Computed values

compound	case	functional	remark	C_Q(²H) [MHz]	asymmetry η_Q of the quadrupole coupling tensor
glassy InGaZnO₄	H atom (of a hydroxyl; nearest O at 0.993 and 1.71 Å; its O has Zn at 1.97 Å (which has 4 O), Zn at 2.10 Å (5 O), In at 2.18 Å (6 O)) at interstitial H (charge -1; as a hydroxyl; nearest metals Zn at 2.4 Å, Zn at 2.5 Å, Zn at 2.6 Å, In at 2.6 Å and Ga at 2.8 Å)	HSE06 on r²SCAN geometries	such values missed their lab check, which had only other elements; a learned potential made the glass; it may ionize in a larger cell; metals trap two of the electrons, and in HSE06 such forms are almost never as stable as charge +1	0.207	0.02